Calculated properties

DFT (PBEsol) gives a (101) film of Ti3TaMn2 (about 11 Å thick (on the ordered crystal's own axes), with Cu for the outermost Mn) an E_vac − EF of 3.99 eV.
rVV10 predicts that a 2D sheet of W₂SeTe₃ [Pm, monoclinic] (4-layer) (remark: doubtful) has an E_vac − EF of 4.48 eV.
DFT (r2SCAN) gives the TaNi₄Al₅(110) surface [P4/mmm, tetragonal] (thickness t = 8.0 Å) an E_vac − EF of 4.64 eV.
DFT (PBEsol) gives the Ti₄N₅(100) surface [I4/m, tetragonal] (thickness t = 13.2 Å) an E_vac − EF of 3.47 eV.
r²SCAN+SOC gives the Ti₃TaC₂N₂(112̄0) surface [R3̄m, rhombohedral] (thickness t = 7.6 Å) an E_vac − EF of 3.49 eV.
N12 predicts that the Ni₈Sn₂Sb(001) surface [Immm, orthorhombic] (thickness t = 10.9 Å) has an E_vac − EF of 4.21 eV.
DFT (PBEsol) gives the (11-20) surface of mitrofanovite Pt3Te4 [R-3m] (10.0 Å film) an E_vac − EF of 4.78 eV.
r²SCAN+D4 gives the (100) surface of SrAg5In [I-4m2] (7.2 Å film) an E_vac − EF of 3.96 eV.
DFT (r2SCAN) gives the ZnAl₃(010) surface [C2/m, monoclinic] (thickness t = 7.0 Å) an E_vac − EF of 4.13 eV.
hybrid DFT (HSE06) predicts that the Ru₅Rh(010) surface [Cm, monoclinic] (thickness t = 5.4 Å) has an E_vac − EF of 4.55 eV.
SOGGA predicts that the LaAg₂Sn(101̄0) surface [P6₃/mmc, hexagonal] (thickness t = 12.4 Å) has an E_vac − EF of 3.21 eV.
hybrid DFT (HSE06) gives the Rh₄Ni₅(100) surface [I4/mmm, tetragonal] (thickness t = 15.5 Å) an E_vac − EF of 4.19 eV.
DFT (r2SCAN) predicts that the Ni₂AgSi(110) surface [P4/mmm, tetragonal] (thickness t = 5.8 Å) has an E_vac − EF of 4.49 eV.
hybrid DFT (HSE06) predicts that a (101̄0)-oriented slab of WRu₅ (approximately 8 Å in thickness, {11-20}-oriented with respect to the parent hexagonal axes) has an E_vac − EF of 4.32 eV.
DFT (r2SCAN) gives the PtSeTe(010) surface [P2₁/m, monoclinic] (thickness t = 9.8 Å) an E_vac − EF of 5.03 eV.
WC gives an In substitutional on Hf (In_{Hf}) (site 2 of 2) in a sheet of Hf₃Ti₂Se₁₀ (1 out of 6) an E_vac − EF of 5.67 eV.